Calculated properties

Compound & Symmetry & System & Functional & Remark & Result \\
\hline
cubic Mn1 Nb1 & Pm-3m & - & r²SCAN & - & crystallographic density D$_x$ 8.64 g/cm3; decomposition energy ΔE$_d$ (compound minus competing phases) 51 meV/atom; cohesive energy per atom 4.79 eV atom⁻¹; DOS at E$_F$ 0.30 per eV per atom \\
cubic Ga1 Pt1 & P2$_1$3 & - & GGA-PBEsol & - & shear modulus of elasticity 63 GPa; tensile modulus 170 GPa \\
monoclinic Na2 O4 Si1 Zn1 & Pc & - & the study of doping limits (r2SCAN, against HSE06's band edges) & - & p-type doping limit above the VBM 1.28 eV; E$_{CBM}$ − E$_{pin}$ for n-type doping 0.50 eV \\
monoclinic S1 Te1 Zn2 & Cm & - & r²SCAN & - & shear modulus of elasticity 30 GPa; tensile modulus 77 GPa \\
tetragonal Ag1 Ba2 Pt2 Zn1 & P-4m2 & - & r²SCAN & - & net magnetization 0.00 μB/atom \\
cubic Cd3 Cl2 S2 & I2$_1$3 & - & r2SCAN+rVV10 & - & formation enthalpy -0.99 eV atom⁻¹ \\
orthorhombic As2 Cd1 Mg2 (210) surface & Pmma & - & r²SCAN & perhaps lowered by a distortion & surface energy 0.49 J m-2 \\
BaPdPt2 & R-3m & - & r²SCAN & - & bulk modulus B 123 GPa \\
YMgPO2N2 & Pnma & - & r²SCAN & - & net magnetization 0.00 μB/atom \\
orthorhombic Cd31 Re1 Se8 Te24 & Cmm2 & - & r2SCAN+rVV10 & - & maximum atomic magnetic moment μ$_{max}$ 2.83 μB; net magnetization 0.03 T; magnetic energy difference ΔE = E$_{other}$ − E$_{FM}$ (lowest-energy other order) 2 meV per magnetic atom \\
orthorhombic Ba3 S7 Zr2 & Pnma & - & r2SCAN+rVV10 & - & mean specific surface energy of the Wulff polyhedron 0.62 J m-2; fraction of the Wulff shape covered by the predominant {hkl} family 23 %; flatness of the minimum-surface-energy crystal shape 1.03; crystal elongation from the Wulff construction 1.6; Wadell sphericity of the Wulff polyhedron 0.92; 5 nm particle formation energy -2.073 eV atom⁻¹ \\
triclinic I1 Mg8 Mo1 Sb15 Sn7 & P1 & element: Sn & r2SCAN+rVV10, calibrated & - & ¹¹⁹Sn isomer shift 2.02 mm/s \\